Computed values

| formula | symmetry | case | method | remark | result |
|---|---|---|---|---|---|
| NiIrCo2 | F222 | - | PBEsol+DMFT | - | largest lasting moment of a d shell in the paramagnet 0.739 μB; largest instantaneous moment of a d shell 1.628 μB; mass enhancement of the quasiparticles 1.884 |
| CaRu2S2O4 | C2 | - | PBEsol+DMFT | - | largest lasting moment of a d shell in the paramagnet 0.766 μB; largest instantaneous moment of a d shell 1.843 μB; mass enhancement of the quasiparticles 1.592 |
| CrFeCoGe | F-43m | - | PBEsol+DMFT | - | largest lasting moment of a d shell in the paramagnet 2.278 μB; largest instantaneous moment of a d shell 2.566 μB |
| TiVMo2O6 | R3 | - | PBEsol+DMFT | - | largest lasting moment of a d shell in the paramagnet 2.236 μB; largest instantaneous moment of a d shell 2.537 μB |
| ZrW2Mo2C5 | P3m1 | - | PBEsol+DMFT | - | largest lasting moment of a d shell in the paramagnet 0.062 μB; largest instantaneous moment of a d shell 1.708 μB; mass enhancement of the quasiparticles 1.018 |
| LaZrCo2Si2 | P-3m1 | - | PBEsol+DMFT | - | largest lasting moment of a d shell in the paramagnet 0.256 μB; largest instantaneous moment of a d shell 1.444 μB; mass enhancement of the quasiparticles 1.330 |
| Ni5AuSn6 | R-3 | -2.25% biaxial strain in the (0001) plane | PBEsol+DMFT | - | largest lasting moment of a d shell in the paramagnet 0.066 μB; largest instantaneous moment of a d shell 0.965 μB; mass enhancement of the quasiparticles 1.205 |
| Ba2NiTeO6 | Fm-3m | - | PBEsol+DMFT | not the ground state | largest lasting moment of a d shell in the paramagnet 1.868 μB; largest instantaneous moment of a d shell 1.905 μB |